According to RPBE//rev-vdW-DF2, NH2N* dissociation to NHN* + H* at the (10-15) surface of ruthenium (remark: not checked against measurements) has a reaction energy with each species adsorbed separately of -0.81 eV.
According to HSE, an O vacancy next to 2 N incorporated in place of 2 O near the interface of an amorphous SiO2 film on amorphous InGaZnO4 in model 2 (6.6 Å into the amorphous InGaZnO4 from interface 1) (remark: one site in one model) has a total spin moment in charge state +1 of 1 μB and a Hirshfeld spin moment of the N atom carrying the most spin, charge state +1 of 0.72 μB.